Simulation summary

ordered Hf0.5Zr0.5O2 (space group P2_1), F in an interstitial position, alloy with ordered site occupancies by DD-RSH-CAM => distance from the F atom to its nearest neighbour, Zr (charge -1) 2.17 Å